crystal	symmetry	functional	result
Lu2Ni2In	Cmmm	r2SCAN	magnetization M 0.0 μ_B/atom
ScPaS4	C2/m	HSE06	calculated bandgap 2.4 eV